First-principles data

| Crystal | Symmetry | System | Theory | Remark | Surface energy [J/m2] |
|---|---|---|---|---|---|
| PbPd2Lu2 | P4/mbm | (100) surface, 11.5 Å film | DFT (r2SCAN) | - | 1.23 |
| yttrium sesquichloride | C2/m | (010) surface, 5.8 Å film | DFT (PBE) | - | 0.59 |
| ordered In0.2Al0.8Sb | R3m | (11-20) surface, 8.9 Å film | revPBE | doubtful: it includes the strain energy of another functional's geometry | 0.43 |
| zinc-blende aluminum antimonide | - | (110) surface, 10.9 Å film | DFT (PBEsol) | - | 0.64 |
| tantalum mononitride | P-62m | (10-10) surface, 16.5 Å film | DFT (PBEsol) | - | 2.97 |
| VNb | Cmmm | (010) surface, 13.9 Å film | SevenNet-l3i5 (machine-learned potential) | - | 1.71 |
| zinc-blende gallium(III) nitride | F-43m | (110) surface, 9.7 Å film | WC | doubtful: it includes the strain energy of another functional's geometry | 2.01 |
| Ga3Nb | I4/mmm | (100) surface, 5.7 Å film | DFT (PBEsol) | - | 1.82 |
| Al2CuCo | Cmme | (110) surface, 8.5 Å film | DFT (LDA) | doubtful: it includes the strain energy of another functional's geometry | 1.87 |
| MgZn3O4 | Amm2 | (010) surface, 11.7 Å film | AM05 | - | 2.99 |
| In2AlSb3 | I-4m2 | (100) surface, 4.5 Å film | PBEsol+D3(BJ) | doubtful: it includes the strain energy of another functional's geometry | 0.65 |
| PdCo2 | P-3m1 | (11-20) surface, 5.3 Å film | DFT (PBE) | - | 1.81 |